Calculated properties

Within r²SCAN+rVV10, AlHSe in I212121 is found to have a crystal density of 2.93 g cm⁻³, a ΔE vs. competing phases of 132 meV atom⁻¹ and a cohesive energy (E$_{coh}$) of 3.38 eV/atom.